With rev-vdW-DF2//r²SCAN+rVV10, we obtain for atomic N adsorbed on chlorinated monoclinic HfO2(-111), with 2.3 terminal Cl and 6.9 bridging Cl per nm² (coverage 0.76 per nm², reacted: NCl (with Cl from the surface, on Hf)) (remark: not checked against measurements; other products may be lower) an adsorption energy with surface reaction, referenced to the gas-phase molecule (exothermic negative) of -2.12 eV.
With rev-vdW-DF2//r²SCAN+rVV10, we obtain for GaCl3 adsorption on Si(100)-2×1 with a single H on each atom of every dimer (coverage 0.85 per nm², reacted: 1 of its Cl on 1 Si, its Ga on 1 Si, inserted into a surface bond, and in the surface 1 Si-Si bond opened) (remark: not checked against measurements; counts from the monomer, though the vapour can be largely dimers; other products may be lower) an adsorption energy with surface reaction, referenced to the gas-phase molecule (exothermic negative) of -0.75 eV.
Calculations on SiH2(NHtBu)2 adsorbed on bare anatase TiO2(101) (coverage 0.52 per nm², reacted: its Si on 1 O, rearranged, and in the adsorbate 1 Si-H bond opened and 1 N-H bond formed) with RPBE-D3//r²SCAN+rVV10 (remark: not checked against measurements; electrons probably enter the slab's conduction band, so it's sensitive to the cell and method; other products may be lower) yield an adsorption energy with surface reaction, referenced to the gas-phase molecule (exothermic negative) of -1.94 eV.
Calculations on ClF3/Si0.5Ge0.5(100)-p(2×2), bare surface, buckled dimers (coverage 0.82 per nm², reacted: split into Cl (on Ge) and 3 × F (on Si), 3 Cl-F bonds opened) with ωB97M-V//r²SCAN+rVV10 (remark: the same calculation in r2SCAN+rVV10 missed its lab check; one random arrangement of the alloy) yield an adsorption energy with surface reaction, referenced to the gas-phase molecule (exothermic negative) of -14.47 eV.
Calculations on HCOOH on Mo(110) with one threefold-hollow O per two surface Mo atoms in a (2×1) arrangement (coverage 0.89 per nm², reacted: split into CHO2 (on Mo) and H (on O), 1 O-H bond opened) with rev-vdW-DF2 (remark: not checked against measurements; other products may be lower) yield an adsorption energy with surface reaction, referenced to the gas-phase molecule (exothermic negative) of -1.36 eV.
Calculations on ruthenocene (RuCp2) on the adsorbate-free Ti(0001) surface (coverage 0.84 per nm², reacted: split into RuC10H8 (on Ti) and 2 × H (on Ti), 1 Ru-C and 2 C-H bonds opened) with rev-vdW-DF2 (remark: the same calculation in r2SCAN+rVV10 missed its lab check; the program warned about an electronic state; other products may be lower) yield an adsorption energy with surface reaction, referenced to the gas-phase molecule (exothermic negative) of -6.06 eV.
With RPBE-D3//r²SCAN+rVV10, we obtain for WCl5 adsorbed on hydroxylated α-Al2O3(0001), with 15.3 bridging OH per nm² (coverage 0.73 per nm², reacted: WOHCl5 (with OH from the surface, unbound)) (remark: not checked against measurements; other products may be lower) an adsorption energy with surface reaction, referenced to the gas-phase molecule (exothermic negative) of -1.49 eV.
Calculations on Al2Cl6 adsorbed on silanol-terminated α-cristobalite SiO2(101), 4.9 single (non-geminal) silanols per nm² (coverage 0.61 per nm², reacted: split into 2 × AlCl3 (on O), 2 Al-Cl bonds opened) with RPBE-D3//r²SCAN+rVV10 (remark: the same calculation in r2SCAN+rVV10 missed its lab check; other products may be lower) yield an adsorption energy with surface reaction, referenced to the gas-phase molecule (exothermic negative) of -1.49 eV.
With HSE06-D3//r²SCAN+rVV10, we obtain for SiCl4 adsorbed on fluorinated wurtzite ZnO(0001), with 5.6 bridging F per nm² (coverage 0.92 per nm², reacted: split into SiCl3 (on F) and Cl (on Zn), 1 Si-Cl bond opened) (remark: not checked against measurements; the slab has an unscreened polarization field; other products may be lower) an adsorption energy with surface reaction, referenced to the gas-phase molecule (exothermic negative) of -2.35 eV.
With r²SCAN+rVV10, we obtain for adsorbed Mo(C6H6)2 on bare Ru(0001) (coverage 0.99 per nm², reacted: split into MoC12H10 (on Ru) and 2 × H (on Ru), 2 Mo-C and 2 C-H bonds opened) (remark: this method missed its lab check; other products may be lower) an adsorption energy with surface reaction, referenced to the gas-phase molecule (exothermic negative) of -3.95 eV.
With r²SCAN+rVV10, we obtain for Si2H6 adsorbed on Ir(111)-(2×2)-O with 0.25 ML O in fcc hollows (coverage 0.98 per nm², reacted: split into SiOH (with O from the surface, on Ir), 4 × H (on Ir) and SiH (on Ir and O), 4 Si-H and 1 Si-Si bonds opened) (remark: not checked against measurements) an adsorption energy with surface reaction, referenced to the gas-phase molecule (exothermic negative) of -7.27 eV.
With RPBE-D3//r²SCAN+rVV10, we obtain for O2 adsorbed on bare β-Si3N4(0001) (coverage 0.67 per nm², reacted: split into O (on N and Si) and O (on Si), 1 O-O bond opened) (remark: not checked against measurements; the surface is metastable, as it has a lower form; other products may be lower) an adsorption energy with surface reaction, referenced to the gas-phase molecule (exothermic negative) of -2.14 eV.
Calculations on SiF2 on bare NiSi(010), Miller indices referred to the Pnma cell with b as the short axis (coverage 0.89 per nm², reacted: split into SiF (on Ni and Si) and F (on Si), 1 Si-F bond opened) with r²SCAN+rVV10 (remark: not checked against measurements; the thin slab distorts; the surface is metastable, as it has a lower form; other products may be lower) yield an adsorption energy with surface reaction, referenced to the gas-phase molecule (exothermic negative) of -3.14 eV.